Formula	Space group	Case	Functional	Remark	γ_surf [J/m²]
NbAlC	P4/nmm	(110) surface, 6.6 Å film	HSE	doubtful: it includes the strain energy of another functional's geometry	1.13
CrB-type manganese monoboride	-	(0 0 1) surface plane, 4.4-Å-thick slab	r²SCAN	-	2.97
monoclinic Sr-In-Al compound Sr2In2Al	C2/m	(1 0 0) surface plane, 10.4-Å-thick slab	r²SCAN	-	0.89
tetragonal Fe-Rh-Zn compound Fe4Rh5Zn	P4/mmm	(1 1 0) surface plane, 4.2-Å-thick slab	PET-OMat-S (machine-learned potential)	-	1.83
tetragonal Hf-Mn-Rh compound Hf5MnRh4	P4/mmm	(1 1 0) surface plane, 4.5-Å-thick slab	HSE	doubtful: it includes the strain energy of another functional's geometry	1.48
Zr4NiGa	I422	(100) surface, 10.0 Å film	r²SCAN	-	1.97
trigonal Pd-Cu-Al compound Pd4Cu3Al2	P-3m1	(10-10) surface plane, 10.9-Å-thick slab	r²SCAN	-	1.83
tetragonal Zr2N2O	I4/mmm	(1 0 1) surface plane, 11.3-Å-thick slab	HSE	-	1.03
monoclinic indium telluride In2Te	C2/m	(0 0 1) surface plane, 12.4-Å-thick slab	r²SCAN	doubtful: it includes the strain energy of another functional's geometry	-0.09
monoclinic Y4CTe2	C2/m	(0 0 1) surface plane, 14.6-Å-thick slab	DFT-LDA	doubtful: it includes the strain energy of another functional's geometry	0.66
orthorhombic scandium niobium boride ScNbB3	Cmcm	(0 0 1) surface plane, 6.2-Å-thick slab	GGA-PBEsol	-	3.53
cubic palladium thallium chloride PdTl2Cl6	Fm-3m	(1 1 1) surface plane, 11.2-Å-thick slab	HSE	-	0.05
tetragonal Mg-Ce-Cu compound MgCe2Cu2	P4/mbm	(1 0 0) surface plane, 7.7-Å-thick slab	SevenNet-l3i5 (machine-learned potential)	-	0.79
rocksalt neodymium phosphide	-	(0 0 1) surface plane, 8.7-Å-thick slab	GGA-PBEsol	doubtful: the run may have ended in a false, metastable or unconverged electronic or spin state	0.86
CdZnS2	P-4m2	(100) surface, 17.7 Å film	DFT-LDA	doubtful: it includes the strain energy of another functional's geometry	0.64
tetragonal CuAg2SbSe4	I-42m	(1 0 0) surface plane, 11.5-Å-thick slab	HISS	doubtful: it includes the strain energy of another functional's geometry	0.60
monoclinic copper tungstate	P2_1/c	(0 0 1) surface plane, 5.3-Å-thick slab	GGA-PBEsol	not the ground state	0.41
tetragonal nickel gallium silicide Ni2GaSi	P4/mmm	(1 1 0) surface plane, 7.9-Å-thick slab	WC	doubtful: it includes the strain energy of another functional's geometry	1.15
TaNiAl2	P4/mmm	(110) surface, 8.0 Å film	SevenNet-l3i5 (machine-learned potential)	-	1.77
GaBP2	P3m1	(11-20) surface, 3.5 Å film	GGA-PBEsol	-	0.51
rhombohedral Ti-Mo-Al compound Ti3Mo3Al2	R32	(10-10) surface plane, 10.2-Å-thick slab	HISS	doubtful: it includes the strain energy of another functional's geometry	2.48
tetragonal Hf-Ti-Cu compound HfTi3Cu2	P4mm	(1 1 0) surface plane, 8.4-Å-thick slab	HSE	doubtful: it includes the strain energy of another functional's geometry	2.16
orthorhombic V-W compound VW	Imma	(0 0 1) surface plane, 4.3-Å-thick slab	GGA-PBEsol	-	3.28
monoclinic Sc3SiSe2	C2/c	(0 1 0) surface plane, 11.4-Å-thick slab	GGA-PBEsol	-	1.58
tetragonal Co-Cu-Sn compound CoCuSn4	P4/mmm	(1 0 1) surface plane, 14.4-Å-thick slab	OFR2	doubtful: it includes the strain energy of another functional's geometry	0.67
pyrite-type magnesium ditelluride	Pa-3	(1 1 0) surface plane, 12.4-Å-thick slab	r²SCAN	-	0.48
orthorhombic ZnMg2SSe2	Cmc2_1	(1 0 0) surface plane, 18.5-Å-thick slab	TM	doubtful: it includes the strain energy of another functional's geometry	0.56
ScPtNiSn	F-43m	(110) surface, 6.8 Å film	r²SCAN	-	1.18
trigonal barium scandium sulfide BaSc2S3	P-3m1	(11-20) surface plane, 9.5-Å-thick slab	HSE	doubtful: it includes the strain energy of another functional's geometry	0.75
stannite HgCu2GeTe4	I-42m	(1 0 0) surface plane, 12.3-Å-thick slab	DFT-LDA	doubtful: it includes the strain energy of another functional's geometry	0.65
NaCl-type thorium mononitride	-	(0 0 1) surface plane, 15.4-Å-thick slab	HSE	doubtful: it includes the strain energy of another functional's geometry	1.25
hexagonal tantalum diboride	-	(11-20) surface plane, 4.6-Å-thick slab	PET-OMat-S (machine-learned potential)	-	2.71